DFT results

SnSi6C7 [R3m] by SevenNet-0+D3(BJ) (machine-learned potential) -> bulk modulus K 194 GPa